First-principles data

With HSE06, we obtain for O vacancy with added H near the amorphous Al₂O₃/amorphous InGa₃Zn₂O₈ interface (distance from interface 1 into the amorphous InGa₃Zn₂O₈: 1.1 Å) (remark: one site in one model; a lower structure may be missing; the passivant doesn't stay bonded at the defect; includes a wider rearrangement of the stack; an unsure charge correction; not checked against measurements) a binding energy (positive if bound) relative to interstitial H 5.5 Å into the amorphous InGa3Zn2O8 (Fermi level at the VBM of amorphous InGa3Zn2O8) of 0.24 eV, a binding energy (positive if bound) relative to interstitial H 5.5 Å into the amorphous InGa3Zn2O8 (Fermi level at mid-gap of amorphous InGa3Zn2O8) of 0.24 eV and a binding energy (positive if bound) relative to interstitial H 5.5 Å into the amorphous InGa3Zn2O8 (Fermi level at the CBM of amorphous InGa3Zn2O8) of 0.24 eV.